compound, system, functional, remark, result
gas-phase reaction Al(CH3CH(CH2)CH3)2(CH2CHCH2) → Al(CH3CH(CH2)CH3)(CH2CHCH2) + CH3CH(CH2)CH3, -, ωB97M-V//PBE0-D3(BJ), not checked against measurements, ΔH_rxn at 298 K 326.5 kJ/mol
the gas-phase reaction Ru(EtCp)(dmpd) + NH3 → Ru(EtCp)(NH2) + Hdmpd, "dmpd: 2,4-dimethylpentadienyl", CCSD(T)//PBE0-D3(BJ), not checked against measurements, "heat of reaction at 298 K (ΔH, negative if exothermic) 228.6 kJ/mol"
the gas-phase reaction InCp + NH3 → In(NH2) + CpH, -, CCSD(T)//PBE0-D3(BJ), not checked against measurements, "heat of reaction at 298 K (ΔH, negative if exothermic) 117.6 kJ/mol"
gas-phase reaction BH2I → BH + HI, -, CCSD(T)//PBE0-D3(BJ), not checked against measurements, "heat of reaction at 298 K (ΔH, negative if exothermic) 397.8 kJ/mol"
MoF5 + AlH3 → MoHF4 + AlH2F (gas-phase ligand exchange), -, CCSD(T)//ωB97X-D3(BJ), not checked against measurements, heat of reaction ΔH at 298 K -108.4 kJ/mol
the gas-phase ligand exchange WOCl4 + SiH(CH3)3 → WH(O)Cl3 + SiCl(CH3)3, -, PW6B95-D3(BJ)//ωB97X-D3(BJ), not checked against measurements, heat of reaction ΔH at 298 K -33.3 kJ/mol
gas-phase reaction Te(SiMe3)2 + HF → Te(SiMe3)F + SiHMe3, -, ωB97M(2)//PBE0-D3(BJ), not checked against measurements, "heat of reaction at 298 K (ΔH, negative if exothermic) 124.6 kJ/mol"
gas-phase reaction V(OtBu)4 + H2O → V(OH)(OtBu)3 + tBuOH, -, ωB97M(2)//PBE0-D3(BJ), not checked against measurements, "heat of reaction at 298 K (ΔH, negative if exothermic) 26.2 kJ/mol"
the gas-phase abstraction CuI + CH3 → Cu + CH3I, -, PW6B95-D3(BJ)//ωB97X-D3(BJ), the same calculation in ωB97M-V missed its lab check on transition metals' reaction enthalpies, heat of reaction ΔH at 298 K 29.1 kJ/mol
AlH(CH3)2 + BH3 → AlH2(CH3) + BH2CH3 (gas-phase ligand exchange), -, CCSD(T)//ωB97X-D3(BJ), not checked against measurements, heat of reaction ΔH at 298 K -8.8 kJ/mol
gas-phase reaction BH2N(C(CH3)(NCH3))(CH3) → BH2N(C(CH3)(N))(CH3) + CH3, -, RPBE//PBE0-D3(BJ), not checked against measurements, ΔH_rxn at 298 K 293.4 kJ/mol
abstraction SiH(CH3)3(g) + OH(g) → SiH(CH2)(CH3)2(g) + H2O(g), -, ωB97M-V//ωB97X-D3(BJ), -, "heat of reaction ΔH at 298 K -65.5 kJ/mol; ΔG_rxn (100 °C, 1 bar) -74.1 kJ/mol; ΔG_rxn (200 °C, 1 bar) -76.3 kJ/mol; ΔG_rxn (300 °C, 1 bar) -78.4 kJ/mol; ΔG_rxn (400 °C, 1 bar) -80.5 kJ/mol"
gas-phase reaction ZnH(OiPr) → ZnH(OH) + propene, -, ωB97M(2)//PBE0-D3(BJ), not checked against measurements, "heat of reaction at 298 K (ΔH, negative if exothermic) 57.7 kJ/mol"
gas-phase reaction CHICO → CHCO + I, -, optB88-vdW//PBE0-D3(BJ), -, ΔH_rxn at 298 K 220.3 kJ/mol
gas-phase oxidative-addition pathway from Co(CH2CHCH2)(CO)2 + H2O to CoH(CH2CHCH2)(OH)(CO)2, -, PBE0-D3(BJ)//ωB97X-D3(BJ), "the same calculation in ωB97M-V missed its lab check on transition metals' reaction enthalpies; a species has a lower, rearranged form", heat of reaction ΔH at 298 K 101.0 kJ/mol
reaction of RhCl3 with Si2H6 to form Rh(SiH3)Cl2 and SiH3Cl in the gas phase, -, ωB97M-V//ωB97X-D3(BJ), not checked against measurements; a ground state's spin is unsure, "heat of reaction ΔH at 298 K -189.8 kJ/mol; ΔG_rxn (100 °C, 1 bar) -196.2 kJ/mol; ΔG_rxn (200 °C, 1 bar) -197.7 kJ/mol; ΔG_rxn (300 °C, 1 bar) -199.0 kJ/mol; ΔG_rxn (400 °C, 1 bar) -200.3 kJ/mol"
gas-phase reaction AsH2(NEt2) → AsH2(NHEt) + C2H4, -, PBE0-D3(BJ), not checked against measurements, "heat of reaction at 298 K (ΔH, negative if exothermic) 85.6 kJ/mol; entropy change of the reaction at 298 K and 1 bar 165 J/(mol K)"
protonolysis reaction NbCl5(g) + HCOOH(g) → Nb(HCOO)Cl4(g) + HCl(g), -, r2SCAN-D4//ωB97X-D3(BJ), the same calculation in ωB97M-V missed its lab check on transition metals' reaction enthalpies, heat of reaction ΔH at 298 K -15.6 kJ/mol
gas-phase reaction SiF3CH3 → SiF3CH2 + H, -, rev-vdW-DF2//PBE0-D3(BJ), not checked against measurements, ΔH_rxn at 298 K 431.5 kJ/mol
the gas-phase reaction Ru(CH2CHCH2)2(cod) → Ru(CH2CHCH2)2 + cod, "cod: 1,5-cyclooctadiene", CCSD(T)//PBE0-D3(BJ), not checked against measurements; a ground state's spin is unsure, ΔH_rxn at 298 K 259.2 kJ/mol
the gas-phase oxidative addition CoCp(CO) + CH4 → CoH(CH3)Cp(CO), -, ωB97M-V//ωB97X-D3(BJ), "this method missed its lab check on transition metals' reaction enthalpies; a species has a lower, rearranged form; a species is a high-lying singlet, not what would really form", "heat of reaction ΔH at 298 K 62.0 kJ/mol; ΔG_rxn (100 °C, 1 bar) 121.1 kJ/mol; ΔG_rxn (200 °C, 1 bar) 136.8 kJ/mol; ΔG_rxn (300 °C, 1 bar) 152.3 kJ/mol; ΔG_rxn (400 °C, 1 bar) 167.5 kJ/mol"
gas-phase reaction TeH(NiPr2) → Te + HNiPr2, -, r2SCAN-D4//PBE0-D3(BJ), not checked against measurements; spin-orbit coupling is treated only roughly, "heat of reaction at 298 K (ΔH, negative if exothermic) 44.2 kJ/mol"
gas-phase reaction AlH2Br → AlH + HBr, -, ωB97M(2)//PBE0-D3(BJ), not checked against measurements, "heat of reaction at 298 K (ΔH, negative if exothermic) 272.8 kJ/mol"
gas-phase reaction ZnCl2 + H2S → ZnCl(SH) + HCl, -, CCSD(T)//PBE0-D3(BJ), not checked against measurements, "heat of reaction at 298 K (ΔH, negative if exothermic) 28.5 kJ/mol"